Computed values

When an H atom (neighbours Ga at 1.68 Å (which has 2 O), Zn at 1.91 Å (4 O); nearest O at 2.64 and 2.94 Å) at an O vacancy holding one H (charge 0; as H on metal; the missing O was bonded to 1 In, 1 Ga and 1 Zn; nearest metals Ga at 2.1 Å, Zn at 2.2 Å, In at 2.5 Å, Zn at 3.0 Å and Zn at 3.5 Å) in amorphous In-Ga-Zn oxide (In:Ga:Zn = 4:2:3) is calculated with HSE06 on r²SCAN geometries (remark: not checked against measurements; a learned potential made the glass; it may ionize in a larger cell; this form is never the stable one in HSE06), the isotropic part of the ¹H hyperfine tensor is 89 MHz, the weakest principal hyperfine coupling to the hydrogen-1 nucleus is 85.0 MHz, the ¹H HFCC (intermediate-magnitude principal component) is 87.0 MHz and the principal value of A(¹H) with the largest magnitude is 95.0 MHz.